First-principles data

transition-state theory on r2SCAN+rVV10 predicts that the reaction O-GaEt2* + H2O → O-GaEt(OH)* + C2H6 (co-reactant's ligand exchange; following O-H* + GaEt3 → O-GaEt2* + C2H6; the grafted Ga is bonded to one O and one OH of the surface) on α-cristobalite SiO2(101) with 4.9 single silanols per nm² (1.63 nm² cell) (remark: this method missed its lab check on barriers) has a log10 k (s⁻¹) for barrier crossing from the adsorbed state, 400 °C of 4.3.